## InGaZnO4 in the amorphous phase, O atom (bonded to 2 In and 1 Zn at 1.85 to 2.09 Å), defect-free, quenched sample 7
LAK on r2SCAN geometries results
remark: such values missed their lab check; a learned potential made the glass
C_Q (e²qQ/h) of ¹⁷O: 3.33 MHz